Computed values

formula & space group & method & result & measured \\
\hline
orthorhombic Ga4 Hf5 Pb1 & Cmcm & DFT (r2SCAN) & density 11.74 g/cm3; energy above the convex hull of competing phases 73 meV/atom; cohesive energy per atom 5.04 eV/atom; density of states at the Fermi level 0.48 per eV per atom & - \\
Sr14(O2)15 & P-1 & G0W0 from r2SCAN, before the exciton & calculated G0W0 band gap without excitonic effects 2.26 eV & - \\
tetragonal Cs2 Cu2 Se4 Ti1 & P4$_{2}$/mcm & hybrid DFT (HSE06) & calculated band gap E$_{g}$ 2.25 eV & - \\
cubic Cl6 Ni1 Pt1 Rb2 & Fm$\bar{3}$m & r2SCAN+rVV10 & maximum on-site magnetic moment 1.30 Bohr magnetons; saturation magnetization 0.00 T & - \\
tetragonal Ba4 Cu3 Fe1 O8 & P4$_{2}$/mmc & r2SCAN+U & density 6.22 g/cm3; energy above the convex hull of competing phases 13 meV/atom & - \\
monoclinic Li3 Ni2 O6 Ru1 & C2 & r2SCAN+U & density 5.21 g/cm3; energy above the convex hull of competing phases 5 meV/atom & - \\
chalcopyrite zinc germanium phosphide & - & evGW0 from r2SCAN & minimum direct band gap (evGW0) 2.15 eV & smallest direct gap 2.34 eV (300 K, reflectance spectra) \\
cubic La1 Li1 Pt1 Sn1 & F$\bar{4}$3m & DFT (PBE) & formation energy per atom -0.83 eV/atom & - \\
ZnRhF6 & R-3 & DFT (r2SCAN) & density 4.79 g/cm3; energy above the convex hull of competing phases -46 meV/atom; cohesive energy per atom 3.57 eV/atom & - \\
tetragonal Ge1 Mn4 P3 Sr2 & P4/mmm & DFT (r2SCAN) & mean atomic volume 19.8 Å³/atom & - \\
FeZr2O5 & Cmcm & DFT (PBE) & maximum on-site magnetic moment 3.27 Bohr magnetons; saturation magnetization 0.00 T; ferromagnetic stabilization energy relative to the lowest competing magnetic order -26 meV per magnetic atom & - \\
hexagonal B2 Lu1 Zr2 & P6$_{3}$/mmc & DFT (r2SCAN) & maximum on-site magnetic moment 0.31 Bohr magnetons; saturation magnetization 0.15 T; abs(P(E$_{F}$)) 26 %; ferromagnetic stabilization energy relative to the lowest competing magnetic order 1.1 meV per magnetic atom & - \\